DFT results

Within r²SCAN, a hydrogen interstitial next to a substitutional titanium impurity at the hafnium site in monoclinic HfO$_2$ is found to have a binding energy (positive if they attract) (Ti_Hf(0) + H_i(+1) → Ti_Hf–H_i(+1)) of 0.17 eV, a binding energy (positive if they attract) (Ti_Hf(-1) + H_i(+1) → Ti_Hf–H_i(0)) of 0.58 eV, a binding energy (positive if they attract) (Ti_Hf(-1) + H_i(-1) → Ti_Hf–H_i(-2)) of -0.07 eV and a binding energy (positive if they attract) (Ti_Hf(-2) + H_i(-1) → Ti_Hf–H_i(-3)) of -0.26 eV.